F on O's site in amorphous In-Ga-Zn oxide (In:Ga:Zn = 4:1:1)
functional: DD-PBE0
remark: a learned potential made the glass; not checked against measurements; the sites that gave a value needn't be typical
width (standard deviation) of the distribution over sites of V_O filling energies (from half a molecule of F2, charge going from +2 to +1, EF = E_CBM): 0.34 eV

one Cl atom replacing one O atom in amorphous Ga-Zn oxide (Ga:Zn atomic ratio 5:1)
functional: DD-PBE0
remark: a learned potential made the glass; not checked against measurements
width (standard deviation) of the distribution over sites of V_O filling energies (from half a molecule of Cl2, charge going from 0 to +1, EF = E_CBM): 0.68 eV